At the r2SCAN+rVV10 level, Ca and Sn co-doped wurtzite AlN (8.33% and 8.33% of cation sites, respectively) (zero pressure, one Al40Ca4Sn4N48 SQS, single-domain state) (remark: not checked against measurements) shows a piezoelectric tensor element e33 of 1.51 C/m2, a piezoelectric tensor element e31 of -0.62 C/m2, a piezoelectric tensor element e15 of -0.39 C/m2 and a substrate-clamped piezoelectric coefficient (e31,f) of -1.15 C/m2.
According to r2SCAN on r2SCAN+rVV10 geometries, the 180° domain wall on (21-30) in wurtzite Al0.750Y0.250N (an IDB* with a kink every 2½ cells, whose step moves those kinks, one random arrangement of 216 sites) (remark: not checked against measurements; a lower form on the path isn't counted) has a domain wall energy density of 215 mJ/m².
According to PBEsol ΔSCF on r2SCAN+rVV10 geometries, an N atom (in a molecule with no bond to the surface; bonded to H, C and N; donating an H bond to O) of intact adsorbed 1,2,4-triazole on amorphous SiO2 surface at a coverage of 4.1 OH per nm² (areal coverage of 0.69 per square nanometer) (remark: not checked against measurements; one small patch, and a learned potential made the glass; the surface is metastable, as it has a lower form) has a core-level N 1s binding-energy shift (relative to N bonded to H, C and N in gaseous triazole) of -0.32 eV.
According to a mean-field microkinetic model on rev-vdW-DF2 (worse than guessing on published processes), thermal ALD of TiSi2 on Si-terminated C54-TiSi2(111) from Ti(CH3)2Cp2, then Si2H6 (doses: 10 Pa for 2 s then 100 Pa for 10 s, with 5 s purges) (remark: this model missed its lab check; the model has no sink for the precursor's carbon, so any that stays limits growth; saturation is unsure, as dense layers rebuild the surface; no growth of TiSi2, with solid SiC favoured; that may be false, as this functional puts deposition too far uphill; not yet steady) has a net Si loading per cycle at T = 400 °C of 0.00 atoms/nm² and a net Ti loading per cycle at T = 400 °C of 0.00 atoms/nm².
According to transition-state theory on r2SCAN+rVV10, the reaction Hf(NEtMe)4 → Hf(NEtMe)3* + NEtMe* (Hf(NEtMe)4 = tetrakis(ethylmethylamido)hafnium) at a full inhibitor layer of butanal (bound by butanal → C4H7O* + ½ H2; 3.8 per nm²), less one molecule per cell, on bare Ru(0001) (1.57 nm² cell, gas at 10 Pa) (remark: not checked against measurements; the product can fall back, so it assumes a further step that takes 1 s; with estimated vibrations) has a log₁₀ of the net reaction rate per surface site (s⁻¹) at 150 °C, side reactions ignored of -8.5, a log₁₀ of the net reaction rate per surface site (s⁻¹) at 250 °C, side reactions ignored of -8.3 and a log₁₀ of the net reaction rate per surface site (s⁻¹) at 350 °C, side reactions ignored of -8.9.
At the RPBE//rev-vdW-DF2 level, the Mo(CH3)/Mo(321) adsorption system (remark: the same calculation in rev-vdW-DF2 missed its lab check; some starts fell apart, so it may be short-lived) shows a formation energy referenced to solid Mo and gas-phase CH4 and H2 of 0.76 eV.
At the r2SCAN+rVV10 level, the ligand transfer F* + Sn(acac)2 → acac* + SnF(acac), which hands acac to the added Al atom (originally bonded to 5 F) on α-AlF3(01-12) + 1 AlF3 (1.92 nm² surface cell) (remark: this method missed its lab check on barriers; a barrierless path may exist; a lower path may exist) shows an activation energy from the adsorbed state of 0.14 eV, a TS energy relative to separated reactants of -0.56 eV and an Ea,rev (from the adsorbed products) of 1.54 eV.
According to r2SCAN+rVV10, bis(cyclopentadienyl)ruthenium adsorbed on hydroxylated m-ZrO2(-111), bridging OH coverage 4.5 nm⁻² (1.33 nm² supercell) (remark: not checked against measurements) has a ΔE_ads for the molecularly adsorbed state (negative = stable) of -0.89 eV.
At the RPBE//r2SCAN+rVV10 level, the etch step (*O)(*Si)(*SiF)SiF + HF(g) → (*O)(*SiF)SiF2 + *SiH (HF breaking the Si-Si back bond; O inserted in one of its back bonds) on F-terminated Si(100)-(2×1) (one F per dimer atom) (1.18 nm² surface cell) (remark: not checked against measurements) shows an adsorption energy E_ads before reaction (negative = exothermic) of -0.02 eV and a ΔE_rxn from isolated reactants to product of -0.93 eV.
According to r2SCAN ΔSCF, the complex formed by B at the C position and an interstitial O atom (B_C–O_i) in 4H-carborundum (4H polytype, charge +1, on the C site with 4 Si at 1.89 Å, atom: Si with 1 O at 1.76 Å and 3 C at 1.83 to 1.87 Å, 1.8 Å from the defect) (remark: such values missed their lab check; the frozen core may make Si's shifts 10 to 20% too large) has a silicon 2p core-electron binding energy minus its value at the same site in the defect-free lattice of 1.42 eV, a Si 2p binding energy minus its site-averaged value in the defect-free lattice of 1.40 eV, an initial-state Si 2p binding-energy shift with respect to the corresponding site in the pristine crystal of 1.28 eV and a core-hole screening component of the silicon 2p XPS chemical shift vs. the same crystallographic site in the defect-free crystal of 0.14 eV.
According to LAK on r2SCAN geometries, Sb-doped ZnO (P63mc, 2.08% of Zn sites substituted, 8.8×10²⁰ cm⁻³) (neutral dopant in a 3m configuration, repeated periodically, cell clamped at the dopant-free r2SCAN lattice, SO coupling ignored) (remark: the same calculation in HSE06 missed its lab check; another form is close in energy, and other methods may prefer it) has a calculated dopant-induced band-gap change ΔEg between host-derived band edges of 0.288 eV.
According to RPBE//rev-vdW-DF2, the reaction Al(CH3CH(CH2)CH3)Cl* → AlCl* + CH3CH(CH2)CH3* on Al-terminated Al3Ta(110) (remark: this method puts whole depositions too far uphill) has a reaction energy at infinite separation of the adsorbed species of 0.59 eV.
According to r2SCAN+rVV10, adsorbed O3 on bare Ti(0001) (coverage 0.84 per nm², reacted: split into 3 × O (on Ti), 2 O-O bonds opened) (remark: the slab's magnetism is unchecked; the slab's magnetism is probably much exaggerated; some Bader basins are ill defined) has a net Bader charge of the original adsorbate species of -3.81 e.
According to LAK on r2SCAN geometries, a Ga atom (bonded to 4 O; 3.75 Å from the defect) at interstitial H (charge -1; as H on metal; nearest metals Zn at 1.7 Å, In at 2.0 Å, Zn at 2.4 Å, Zn at 3.1 Å and Ga at 3.3 Å) in In-Ga-Zn oxide (amorphous, 1:1:4 metal atomic ratio) (remark: such values missed their lab check; a learned potential made the glass; usually not the lowest form at this charge) has a ⁷¹Ga quadrupolar coupling constant C_Q of 21.6 MHz.
At the LC-ωPBE-D3(BJ)/SMD//B3LYP-D4 level, neutral Si–N hydrolysis of Si(NH2)2F-NHSiH3 (Si3N4 cluster model) in water (competing associative path, not the lowest found, 4 extra explicit waters, pure water) (remark: this method missed its lab check; ωB97M-V's Si-N barriers are far below those from measured etch rates) shows a ΔG‡ at 25 °C (maximum rise in G from the reactants or any prior minimum) of 53.9 kJ/mol.
According to ωB97M-V/C-PCM//B3LYP-D4, the oxidation of the Ge–Si bond in the SiGe cluster model Ge(OH)3-SiH3 by HO2⁻ in water (3 more waters included explicitly, 1 mol dm⁻³ etchant, oxidation proceeds stepwise) (remark: this method missed its lab check; the change with temperature is unreliable; ωB97M-V's barriers for Ge and SiGe are far above those from measured etch rates) has a log₁₀(k_TST/s⁻¹) per bond (80 °C, [etchant] = 1 M) of 0.5.
According to r2SCAN+rVV10, the reaction [S]* + MoO2Cl2 → Cl* + [S]MoO2Cl* at a full inhibitor layer of butanethiol (bound by BuSH → C4H9* + S* + ½ H2; 2.7 per nm²) on W (110), bare (1.48 nm² supercell) (remark: not checked against measurements) has a reaction energy with the products still adsorbed, referenced to the separated reactants of -0.72 eV and an overall energy change of reaction from isolated reactants to isolated products of 3.70 eV.
At the DFT-PBEsol level, NaCl-type AlN with Y substituting 16.7% of the cations (0 GPa, Al40Y8N48 quasirandom supercell, single configuration) (remark: the same calculation in r2SCAN+rVV10 missed its lab check) shows an energy relative to the wurtzite phase of 264.9 meV per formula unit.
According to LAK on r2SCAN geometries, an O atom (bonded to 1 In, 1 Ga and 1 Zn at 1.85 to 2.13 Å) in amorphous InGaZnO4 with a low mass density of 5.53 g cm⁻³ (sample 1, generated by quenching, no defect introduced) (remark: such values missed their lab check; a learned potential made the glass) has a ¹⁷O NMR quadrupolar coupling parameter C_Q of 4.28 MHz.
According to optB88-vdW//r2SCAN+rVV10, a full inhibitor layer of tris(dimethylamino)(methyl)silane (bound by SiMe(NMe2)3 → SiC7H20N3* + ½ H2) on bare Cu(111) (1.48 nm² cell, 2.0 molecules per nm²) (remark: r2SCAN+rVV10 missed its lab check on layers' densities and losses; the full layer is unfavourable at 200 °C and 100 Pa; this layer may not form) has an average energy change of the reaction per molecule of -0.26 eV and a ΔE_rxn for re-adsorbing the most weakly bound molecule of -0.31 eV.
At the r2SCAN+rVV10 + harmonic transition-state theory on rescaled rev-vdW-DF2 geometries and vibrations level, H diffusing outward at the Rh(111) surface (H_sub → H_ads without quantum tunneling, 1.8 atoms nm⁻², minimum-energy sites, subsurface site taken within the first 2.15 Å) (remark: the slab may have a lower magnetic state) shows a log10 k (k in s⁻¹) at 200 °C of 12.5, a log10 k (k in s⁻¹) at 300 °C of 12.6 and a log10 k (k in s⁻¹) at 400 °C of 12.6.
According to BEEF-vdW on rev-vdW-DF2 geometries, an ordered monolayer of the thiol C10H5F17S (R-SH → RS* + ½ H2, R = 1H,1H,2H,2H-perfluorodecyl) on bare (111)-oriented silver surface (molecular coverage 2.78 nm⁻², 1 per periodic cell) (remark: not checked against measurements) has a WF of the uncoated surface of 4.65 eV.
According to DFT-r2SCAN, the complex formed by Zr at the Hf position and an O self-interstitial (Zr_Hf–O_i) in monoclinic hafnium dioxide [P2_1/c] (q = -2) (remark: such values missed their lab check) has an initial-state chemical shift of the oxygen 1s binding energy for one atom 3.6 Å from the centre of the defect, referenced to the perfect lattice of -0.61 eV.
At the PBEsol + transition-state theory with r2SCAN vibrations level, an Al self-interstitial (Al_i) in monoclinic AuAl [P2_1/m] (beta = 92°) (remark: the same calculation in r2SCAN missed its lab check on diffusion in compounds; a lower path may exist) shows a log10 of the defect diffusion coefficient Dd in cm²/s at 300 °C across (100) of -5.4.